First-principles data

Crystal  Symmetry  Theory  Single-crystal elastic constant C46 [GPa]
IrSrBa3  #9  r2SCAN+rVV10  0.8